When the Na_{Sr}-H_{i} associate in tetragonal strontium titanate (I4/mcm) (charge 0, atom: Sr with 1 H at 2.54 Å and 12 O at 2.62 to 2.94 Å, 2.5 Å from the defect) is calculated with DFT-r2SCAN, the Sr Bader charge q (ground state) is 1.62 e and the Bader charge difference Δq of Sr (defective minus pristine crystal) is -0.01 e.
We ran PBEsol on HSE06 geometries on the C_{O}-Ge_{Zr} associate in monoclinic zirconia (P2_1/c) (charge +1, spin 1/2, on the O site with 4 Zr at a mean 2.21 Å, about C1 symmetry, nucleus: Ge with 3 O at 1.78 to 1.81 Å and 1 C at 1.90 Å, part of the defect, 1.9 Å from the atom with the most spin) (remark: this charge is never the stable one; the isotropic part lacks core polarization) and found that its isotropic hyperfine coupling A_iso of the ⁷³Ge nucleus is 25.2 MHz and its ⁷³Ge axial hyperfine parameter b (defined by A∥ = a + 2b) is -1.37 MHz.
We ran DFT-r2SCAN on the Ga_{Si} defect in tetragonal WSi2 (tungsten disilicide) (I4/mmm) (remark: not checked against measurements; may not be converged with the cell's size) and found that its solution energy of Ga relative to bulk Ga and bulk Si is 0.39 eV.
When a C atom (bonded to O and 2 C, and to Ru of the surface; C-O 1.39 Å, C-C 1.46 to 1.51 Å, C-surface Ru 2.32 Å; one of 2 alike) of intact adsorbed Ru(acac)3 on bare Ru(0001) (coverage 0.63 per nm²) is calculated with r²SCAN ΔSCF on r²SCAN+rVV10 geometries (remark: not checked against measurements; partly dissociated, with a bond stretched by over 18%), the C 1s BE shift from C with 4 bonded H neighbors in CH4 vapor (WF of the adsorbate-free surface added) is -0.59 eV, the C 1s binding-energy shift excluding final-state relaxation, with the pre-adsorption surface work function added (reference: C bonded to 4 H in gas-phase CH4) is 3.93 eV and the final-state (FS) term of the C 1s CLS (ref. C bound to 4 H in CH4 gas, adsorbate-free surface WF added) is -4.52 eV.
We ran LAK on r²SCAN geometries on an In atom (bonded to 6 O; 2.37 Å from the defect) at interstitial H (charge -1; as a hydroxyl; nearest metals In at 2.4 Å, In at 2.5 Å, In at 2.7 Å, In at 2.9 Å and Ga at 3.2 Å) in amorphous In-Ga-Zn-O (In:Ga:Zn = 10:1:1) (remark: such values missed their lab check, which had only other elements; a learned potential made the glass; it may ionize in a larger cell; metals trap two of the electrons, and in HSE06 such forms are almost never as stable as charge +1; includes a lasting rearrangement of the glass) and found that its ¹¹⁵In quadrupolar coupling constant C_Q is -116 MHz.
When V_In with 2 added H near the a-HfO2/a-In2O3 interface (d_int = 0.8 Å (in a-In2O3, from interface #1)) is calculated with TASK (remark: one site in one model; one charge is only metastable; the glass itself may hold the carrier; includes a wider rearrangement of the stack; involves a charge at which the stack's own anions bond to each other; the same calculation in HSE06 missed its lab check), the E(+3/+1) − E_V, with E_V of amorphous In2O3 is -0.07 eV.
We ran DFT-PBEsol on Au4 cluster adsorbed on monolayer MoTe2 (without surface reaction) (remark: the same calculation in r2SCAN+rVV10 missed its lab check; the flat form isn't level) and found that its ΔE(upright or heaped − flat-lying) is -0.25 eV.
We ran ωB97X-D3(BJ) on the gas-phase protolysis Si(OCH3)4 + N2H4 → Si(NHNH2)(OCH3)3 + CH3OH and found that its S(TS) − S(separated reactants) at 298 K and 1 bar on the singlet spin surface is -188.0 J/(mol K) and its ΔZPVE from the separated reactants to the singlet TS is -1.7 kJ/mol.
When the band of the symmetric N-H stretch of NH2 bonded to Si (one mode per cell) at the reacting site after the step N-H* + Hf(NMe2)4 → N-Hf(NMe2)3* + HNMe2 on β-Si3N4(0001) with 6.0 NH2/nm² and 6.0 NH/nm² (cell area 1.5 nm²) is calculated with r²SCAN+rVV10 (remark: the product may have lower forms), the mean bond length ⟨r⟩ of the stretching bonds is 1.013 Å and the Cartesian interatomic force constant along the bond is 41.3 eV/Å².
When an In atom (neighbours O at 2.13, 2.13, 2.16, 2.19, 2.23 and 2.24 Å; nearest metal Zn at 2.95 Å) in amorphous In-Ga-Zn-O (In:Ga:Zn = 5:1:6) (pristine, quenched model 6) is calculated with r²SCAN ΔSCF (remark: not checked against measurements; a learned potential made the glass), the In 3d core-level binding energy shift relative to the In average in the defect-free film is -0.33 eV.
We ran r²SCAN+rVV10 on an O atom (in C7H12HfNO; bonded to H and Hf, and to Ta of the surface) of the adsorbed product of the step O-Hf(C5H5)(NMe2)2* + H2O → O-Hf(C5H5)(NMe2)(OH)* + HNMe2 (earlier: HfCp(NMe2)3 binds at O-H and loses NMe2 as HNMe2) on amorphous Ta2O5 surface at a coverage of 4.7 OH per nm² (coverage = 0.79/nm2) (remark: one small patch, and a learned potential made the glass; the surface is metastable, as it has a lower form; the product may have lower forms) and found that its oxygen–hydrogen bond length is 0.96 Å, its oxygen–hafnium bond length is 2.08 Å, its oxygen–tantalum bond distance to the surface is 2.21 Å and its height relative to the topmost heavy atom of the surface before adsorption is -1.5 Å.
When an O atom (bonded to 3 Si at 1.84 to 1.86 Å; 0.3 Å from the defect's centre; 2.5 Å into the 4H-SiC from the interface) at a C vacancy (charge +2; 2.2 Å into the 4H-SiC from the interface) in a stack of SiO2/4H-SiC(11-20) is calculated with r²SCAN ΔSCF on HSE06 geometries (remark: atoms' shifts narrowly missed their lab check; one small model of the interface; atoms move off their sites), the O 1s BE shift vs. the same atom without the defect is 2.31 eV.
When the Hf monomer at an A step (square microfacet) on Os(0001) is calculated with transition-state theory on RPBE with r²SCAN+rVV10's prefactor (remark: the same calculation in r2SCAN+rVV10 missed its lab check on barriers), the hop-over (roll-over) step-descent rate per path at 25 °C is 1.3 s⁻¹, the hop-over (roll-over) step-descent rate per path at 100 °C is 380 s⁻¹, the hop-over (roll-over) step-descent rate per path at 250 °C is 240000 s⁻¹ and the hop-over (roll-over) step-descent rate per path at 400 °C is 8.6e+06 s⁻¹.
We ran r²SCAN+rVV10 on the band of the skeletal bend at N bonded to two C and Hf (mixed with the Hf-N stretch of N bonded to two C and Hf; rock of CH3 bonded to N; the higher in wavenumber of 2 such; one mode per cell) at the reacting site after the step SiMe2(NMe2)2 → SiMe2(NMe2)* + NMe2* on bare monoclinic HfO2(-111) (1.3 nm² cell) (remark: the product may have lower forms) and found that its fraction of the band's vibrational character from the assigned motion is 38 %.
When an interstitial N2 molecule in 1:4:1 amorphous In-Ga-Zn oxide (ratio In:Ga:Zn) (mean over near-void sites) is calculated with DD-PBE0 + transition-state theory with r²SCAN prefactors (remark: a learned potential made the glass; not checked against measurements; a lower hop is often missed; one hop doesn't show how mobile it is), the log10 of the hop frequency (s⁻¹) of N2 over its lowest migration barrier at 100 °C, q = 0 is -13.4, the log10 of the hop frequency (s⁻¹) of N2 over its lowest migration barrier at 250 °C, q = 0 is -5.9 and the log10 of the hop frequency (s⁻¹) of N2 over its lowest migration barrier at 400 °C, q = 0 is -1.8.
We ran rev-vdW-DF2 on SiBr adsorbed on Si-terminated ZrSi2(021) (axes c < a < b) (remark: this method missed its lab check) and found that its reaction energy to form it from the gases SiH4, HBr and H2 is -1.78 eV.